DFT results

The reaction 1/2 O2(g) → O(surface) on initially bare W(110), after adsorbing 28.3 O per nm² (0.85 nm² cell) was studied in rev-vdW-DF2//r²SCAN+rVV10 (remark: r2SCAN+rVV10 missed its lab check; a rebuilt layer, which a real surface needn't reach), where its mean reaction energy (from zero up to this coverage) equals -3.38 eV and its mean reaction energy (from 21.2 per nm² up to this coverage) equals -2.99 eV.

Within r²SCAN+rVV10, free-standing defect-free graphene with one W adatom, at 6% biaxial tensile strain (where it lands) is found to have a Bader charge of W of 1.53 e, a Hirshfeld moment of W of 0.30 μB, a net spin moment of 0 μB and a shortest W-C distance of 1.95 Å.

Within a collision-limit estimate on r²SCAN-D4//PBE0-D3(BJ), the gas-phase reaction Co(tBu-dad)2 → Co(tBu-dad) + tBu-dad (tBu-dad: 1,4-di-tert-butyl-1,4-diazabutadiene) (remark: not checked against measurements; a ground state's spin is unsure) is found to have a log10 of an upper bound on the high-pressure rate constant in s⁻¹ (200 °C) of -17.5, a log10 of an upper bound on the high-pressure rate constant in s⁻¹ (300 °C) of -10.7 and a log10 of an upper bound on the high-pressure rate constant in s⁻¹ (400 °C) of -6.0.

The etch step (*Si)2(*SiCl)Si• + HCl(g) → (*Si)2(*SiCl)SiCl + H(g) (the dangling bond taking Cl from HCl) on (100) silicon with a 2×1 dimer reconstruction and every dimer atom singly Cl-terminated (1.18 nm² cell) was studied in r²SCAN+rVV10 (remark: not checked against measurements), where its reaction energy (from the separated reactants to the separated products) equals 0.36 eV.

Within DD-PBE0, interstitial O in amorphous In-Zn-O with an In/Zn atomic ratio of 1/2 (at a site where it rests at charge 0 as a peroxide ion, with O bonded to Zn at 1.95 Å, Zn at 2.30 Å, In at 2.31 Å, and O bonded to Zn at 1.93 Å, Zn at 2.11 Å, Zn at 2.41 Å) (remark: a learned potential made the glass; not checked against measurements, and a related check on crystals missed; a single hole may be bound too weakly; one site in one model) is found to have a transition level below conduction band (0/-1) of 0.57 eV, a transition level below conduction band (-1/-2) of 1.13 eV, a transition level above valence band (0/-1) of 2.14 eV and a transition level above valence band (-1/-2) of 1.58 eV.

H⁻ production by DEA to gas-phase CF3CHF with CF3CF as the neutral fragment (parent molecule: 1,2,2,2-tetrafluoroethyl radical) was studied in r²SCAN-D4//ωB97X-D3(BJ) (remark: not checked against measurements), where its thermochemical threshold energy at 0 K equals 3.72 eV.

Within r2SCAN meta-GGA, a Zn atom (neighbours O at 1.92, 1.93, 1.97 and 2.02 Å; nearest metal Ga at 2.93 Å; 4.9 Å from the defect) at an O vacancy holding one H (charge 0; as H on metal; the missing O was bonded to 2 Ga and 1 Zn; nearest metals Ga at 1.9 Å, Ga at 1.9 Å, Zn at 2.0 Å, Ga at 3.6 Å and Ga at 3.6 Å) in amorphous Ga-Zn-O with Ga:Zn = 1:1 (remark: not checked against measurements; a learned potential made the glass; it may ionize in a larger cell; the isotropic part lacks core polarization; this form is never the stable one in HSE06) is found to have an isotropic ⁶⁷Zn hyperfine coupling of 17.1 MHz, a principal ⁶⁷Zn hyperfine value (smallest in size) of 16.2 MHz, a principal ⁶⁷Zn hyperfine value (middle in size) of 16.8 MHz and a principal ⁶⁷Zn hyperfine value (largest in size) of 18.4 MHz.

Within r²SCAN+rVV10, the reaction Ru(tmm)(CO)3 → Ru(tmm)(CO)2* + CO (Ru(tmm)(CO)3 = tricarbonyl(trimethylenemethane)ruthenium) at a full inhibitor layer of benzoic acid (bound by PhCOOH + NH2* → C7H5O2* + NH3; 4.3 per nm²) on a-Si3N4 surface bearing 4.3 NH2 groups and 4.3 NH groups per nm² (1.16 nm² cell) (remark: not checked against measurements; from a constrained structure, not a true saddle; its edge-sharing tetrahedra may be unusually reactive; one patch of a glass that a learned potential made; the slab has a lower form) is found to have a transition-state energy (relative to the separated reactants) of 4.57 eV, an activation barrier (from the adsorbed state) of 5.06 eV and a shift of the transition-state energy by the inhibitor (inhibited less uninhibited surface, each at its best site) of 3.65 eV.